a (100)-oriented anatase TiO₂/HfO₂ superlattice (3:1 layering, zero stress, P21/m symmetry, ideal-anatase axes) was studied in DFT-LDA (remark: the same calculation in PBEsol on the r2SCAN+rVV10 structure missed its lab check), where its high-frequency dielectric constant along a equals 6.22, its electronic dielectric constant ε∞ along b equals 6.06 and its optical permittivity ε∞ along c equals 5.64.